Computed values

crystal, symmetry, method, remark, maximum zone-center phonon frequency (no LO-TO splitting) [cm^-1]
Pb3Se2Te, "P-3m1, No. 164", PW91, without LO-TO splitting, 138